DFT-LDA predicts that a 2D sheet of GeSe (cell parameters taken from GeS) (remark: without LO-TO splitting) has an ω_max(Γ) of 220 cm⁻¹. DFT (r2SCAN) gives delta-TiH₂ (remark: without LO-TO splitting) an ω_max(Γ) of 1322 cm⁻¹.